Computed values

With hybrid DFT (HSE06), we obtain for the aluminum–fluorine complex (Al(Si)–Fᵢ) in 4H-carborundum (Si_h site, net magnetic moment 0 μB at q = 0 and 1 μB at q = -1, not the lowest-energy form but a metastable one at q = 0) (remark: one charge is never the lowest (negative U); the carrier changes its orbital on the way; one vibration describes it poorly; such barriers missed their lab check, and real ones can be far lower) a classical activation energy for hole capture at charge -1, from the CC diagram of 0.00 eV.
Calculations on the vacancy–hydrogen complex (V(O)–Hᵢ) in hafnium zirconate (Pc) (O position, neighbour shell 1 Hf + 2 Zr averaging 2.11 Å, spin moment 0 μB at q = -1, 1 μB at q = -2, metastable at q = -1) with DFT (r2SCAN) (remark: such barriers missed their lab check, and real ones can be far lower) yield a classical barrier for electron capture at charge state -1 (configuration-coordinate diagram) of 0.11 eV.
Calculations on the beryllium–vacancy complex (Be(Ga)–V(Ga)) in hexagonal gallium(III) nitride (M_tot = 2 μ_B at q = -2, M_tot = 1 μ_B at q = -3) with HISS (remark: the pair isn't bound at some charges; from an extrapolated curve; such barriers missed their lab check, and real ones can be far lower) yield a classical activation energy for hole capture at charge -3, from the CC diagram of 1.49 eV.
With HISS, we obtain for F on O's site in monoclinic ZrO2 (P21/c) (on the O site with 3 Zr neighbours at a mean 2.09 Å, net spin 0 μB at charge +1 and 1 μB at charge 0) (remark: from an extrapolated curve; such barriers missed their lab check, and real ones can be far lower) a classical barrier for electron capture at charge state +1 (configuration-coordinate diagram) of 0.08 eV and a Marcus barrier height for electron trapping at the defect with charge +1 of 0.10 eV.
Calculations on the niobium–silicon complex (Nb(Hf)–Si(Hf)) in baddeleyite-type hafnium dioxide (M_tot = 0 μ_B at q = +1, M_tot = 1 μ_B at q = 0) with DFT (r2SCAN) (remark: from an extrapolated curve; such barriers missed their lab check, and real ones can be far lower) yield a classical barrier for electron capture at charge state +1 (configuration-coordinate diagram) of 0.05 eV.
With hybrid DFT (HSE06), we obtain for Nb on Al's site in α-Al2O3 (R-3c) (net spin 1 μB at charge +1 and 2 μB at charge 0) (remark: such barriers missed their lab check, and real ones can be far lower) a classical barrier for electron capture at charge state +1 (configuration-coordinate diagram) of 1.01 eV and a Marcus barrier height for electron trapping at the defect with charge +1 of 1.03 eV.